Simulation summary

We ran r2SCAN shifted to the HSE06 gap on Li4SnRuO6 (C2, No. 5) and found that its α at 589 nm (direct transitions only) is 4.2 per μm.